CsAuO (space group Cmcm) by r2SCAN+rVV10 -> net moment 0.0 μB/atom
β-cuprous iodide (space group P$\bar{3}$m1) by HSE06+D3 -> net moment 0.0 μB/atom